Within GAM, the (11-20) surface of Ba2Ga3Si [P-6m2] (6.5 Å film) is found to have an electron work function of 3.04 eV.
The (010) surface of SrPtCuAl5 [#44] (14.6 Å thick layer) was studied in r2SCAN+D3(BJ)-ATM+SOC, where its electron work function equals 3.88 eV.
Within DFT (PBEsol), the (110) surface of Mn4CoAl5 [#123] (7.8 Å thick layer) is found to have an electron work function of 4.68 eV.
Within DFT (PBEsol), the (11-20) surface of ordered Sc2In0.5Al0.5 [#187] (7.4 Å thick layer) is found to have an electron work function of 3.88 eV.
Within r2SCAN meta-GGA, the (110) surface of Zr2Al3 [#83] (14.0 Å thick layer) is found to have an electron work function of 3.59 eV.
Within r2SCAN meta-GGA, the (100) surface of YMnFeGe2 [#119] (5.8 Å thick layer) is found to have an electron work function of 3.95 eV.
The (001) surface of tetratantalum hafnium pentacarbide [#87] (6.7 Å thick layer) was studied in DFT (PBEsol), where its electron work function equals 3.34 eV.
Within HSE06 hybrid DFT, the (101) surface of BiTeS2O [#129] (11.3 Å thick layer) is found to have an electron work function of 4.86 eV.
The (110) surface of MgNbCo2 [#225] (8.4 Å thick layer) was studied in r2SCAN meta-GGA, where its electron work function equals 4.29 eV.
The (010) surface of Ca2O2Cl3 [#12] (10.0 Å thick layer) was studied in r2SCAN meta-GGA, where its electron work function equals 6.03 eV.
Within r2SCAN meta-GGA, the (10-10) surface of Nb4W3Mo2 [#164] (15.6 Å thick layer) is found to have an electron work function of 3.92 eV.
A (110) film of TaPt (about 9 Å thick ({11-22} on the underlying hexagonal axes), with Pd for the outermost Pt) was studied in SOGGA, where its electron work function equals 4.33 eV.
The (101) surface of Ti2Cr [I4/mmm] (11.6 Å film) was studied in r2SCAN meta-GGA, where its electron work function equals 3.47 eV.
The (10-10) surface of Ru3Co2 [#164] (6.8 Å thick layer) was studied in HSE06 hybrid DFT (remark: doubtful), where its electron work function equals 4.61 eV.
The (100) surface of Ag5Sn [#65] (4.2 Å thick layer) was studied in EV93, where its electron work function equals 3.48 eV.
Within HSE06 hybrid DFT, the (001) surface of ScCu2Si [Cmcm] (6.3 Å film) is found to have an electron work function of 3.67 eV.
Within r2SCAN+rVV10, the (100) surface of La4CoTe2 [#139] (12.1 Å thick layer) is found to have an electron work function of 2.65 eV.
The (100) surface of TiNbSi4 [#12] (13.6 Å thick layer) was studied in DFT-LDA, where its electron work function equals 4.57 eV.
The (11-20) surface of Ag3Cu2Al3 [#160] (7.1 Å thick layer) was studied in HSE12s, where its electron work function equals 4.04 eV.
Within HSE06 hybrid DFT, the (110) surface of VSnS4 [Imma] (9.8 Å film) (remark: doubtful) is found to have an electron work function of 5.83 eV.
The (100) surface of SrPt2InSb [#11] (9.4 Å thick layer) was studied in rev-vdW-DF2, where its electron work function equals 4.00 eV.
Within DFT (PBEsol), a (110)-cut slab of Au2Al (~10 Å thick, outermost Au replaced by Cu) is found to have an electron work function of 4.57 eV.
Within DFT-LDA, the (110) surface of Sc5Al3 [#123] (8.8 Å thick layer) is found to have an electron work function of 2.98 eV.
The (100) surface of GaAl2P2Sb [#119] (6.0 Å thick layer) was studied in WC (remark: doubtful), where its electron work function equals 4.97 eV.